Simulation summary

TlCu6O8Br (Fm-3m) / DFT (r2SCAN) / permittivity at 633 nm (ε1) 5.7 / permittivity at 633 nm (ε2) 6.1